DFT results

Q: What does r²SCAN give for AuPt₃ (R3̄m)?
A: The 5d-projected electron count per Pt site in the occupied bands is 9.0, the mean energy of the filled platinum 5d states measured from the Fermi level is -3.17 eV, the 5d-projected electron count per Au site in the occupied bands is 9.7 and the mean energy of the filled gold 5d states measured from the Fermi level is -4.32 eV.

Q: What does r²SCAN give for Ti₇Cu₄S₁₆ (R3m)?
A: The 3d-projected electron count per Cu site in the occupied bands is 9.6, the mean energy of the filled copper 3d states measured from the Fermi level is -2.30 eV, the 3d-projected electron count per Ti site in the occupied bands is 2.6, the mean energy of the filled titanium 3d states measured from the Fermi level is -3.37 eV, the 3p-projected electron count per S site in the occupied bands is 4.7 and the mean energy of the filled sulfur 3p states measured from the Fermi level is -3.54 eV.

Q: What does r²SCAN+U give for AlGaCoO₄ (P4₁)?
A: The 3d-projected electron count per Co site in the occupied bands is 7.2, the centre of gravity of the occupied Co 3d states with respect to the top of the valence band is -2.33 eV, the 4s-projected electron count per Ga site in the occupied bands is 0.5, the centre of gravity of the occupied Ga 4s states with respect to the top of the valence band is -6.84 eV, the 4p-projected electron count per Ga site in the occupied bands is 0.8 and the centre of gravity of the occupied Ga 4p states with respect to the top of the valence band is -4.80 eV.

Q: What does r²SCAN+rVV10 give for C22H22CoN4O6 (P-1)?
A: The 2p-projected electron count per C site in the occupied bands is 2.6, the centre of gravity of the occupied C 2p states with respect to the top of the valence band is -5.80 eV, the 2p-projected electron count per O site in the occupied bands is 4.8 and the centre of gravity of the occupied O 2p states with respect to the top of the valence band is -4.78 eV.